Calculated properties

compound	system	functional	remark	Arrhenius E_a of the reaction from the adsorbed state at 250 °C [eV]	log k (base 10, k in s⁻¹) for the surface reaction from the adsorbed state at 250 °C	log10 of the back-reaction rate constant in s⁻¹ at 250 °C	log10 of the reactive uptake coefficient at 250 °C
methylated a-SiO2 (SiOCH model) with 2.8 Si-CH3 and 1.4 OH per nm²	reaction O-H* + SiCl4 → O-SiCl3* + HCl, lateral cell area 1.45 nm², under 10 Pa of gas	transition-state theory on HSE06-D3(BJ)//r²SCAN+rVV10	r2SCAN+rVV10 missed its lab check on sticking probabilities; one patch of a glass that a learned potential made; the slab may have a lower form	1.00	1.6	-2.4	-9.3
amorphous Si3N4 with 4.3 NH2 and 4.3 NH per nm²	reaction N-H* + Ru(acac)3 → N-Ru(acac)2* + Hacac (Ru(acac)3 = tris(acetylacetonato)ruthenium), 2.33 nm² cell, gas at 10 Pa	transition-state theory on HSE06-D3(BJ)//r²SCAN+rVV10	r2SCAN+rVV10 missed its lab check on sticking probabilities; its edge-sharing tetrahedra may be unusually reactive; one patch of a glass that a learned potential made; the slab has a lower form	1.65	-3.2	7.9	-11.9